Computed values

* a-In-Ga-O (cation ratio In:Ga = 1:2), Ga atom (with a share of the trapped electrons; neighbours O at 1.86, 1.96, 2.01 and 2.14 Å; nearest metal In at 2.91 Å; 1.93 Å from the defect) at an O vacancy (charge 0; the missing O was bonded to 1 In and 3 Ga; nearest metals In at 1.8 Å, Ga at 1.9 Å, Ga at 2.3 Å, Ga at 2.3 Å and Ga at 3.2 Å): LAK on r2SCAN geometries (remark: such values missed their lab check; a learned potential made the glass) quadrupole coupling C_Q of ⁷¹Ga -19.2 MHz, field-gradient asymmetry η 0.63
* wurtzite GaN doped with 41.7% Sc on the cation sites, (0001) layer under equibiaxial strain of +1%, one Ga28Sc20N48 special quasi-random cell, domain-wall-free polarity inversion through the h-BN-like layered structure: PBEsol (remark: not checked against measurements) switching barrier 187.4 meV per formula unit, energy of the reversed state relative to the start, with the dopants left in place -1.3 meV per formula unit
* the gas-phase dissociation BH2(OSiMe3) → BH(OSiMe3) + H: B2GP-PLYP-D3(BJ)//ωB97X-D3(BJ) (remark: not checked against measurements) bond dissociation energy at 0 K 4.27 eV
* vapor-phase elimination of atomic Cl from SF3Cl to give SF3: r2SCAN-D4//ωB97X-D3(BJ) (remark: not checked against measurements) bond dissociation energy at 0 K 2.37 eV